r2SCAN meta-GGA predicts that CuGaMo2O8 in P2/c, No. 13 has a volume of 10.6 Å3/atom.
r2SCAN meta-GGA gives Hf2NbO6 in P21/c a volume of 11.4 Å3/atom.